| Compound | System | Theory | Remark | Ni 2p3/2 core-level shift with respect to the substrate line [eV] |
|---|---|---|---|---|
| bare (010) surface of NiSi (space group Pnma, b < a and b < c) | surface Ni atom (bonded to 4 Si, and to Cl of the adsorbate; 0.1 Å above the adsorbate-free surface's top heavy atom; one of 2 alike) beside intact adsorbed SiHCl3, adsorbate coverage of 0.89 per nm² | PBEsol ΔSCF on r2SCAN+rVV10 geometries | its lab check passed, but had no case like this; the thin slab distorts; the surface is metastable, as it has a lower form; at best metastable, as a reacted form is lower | -0.82 |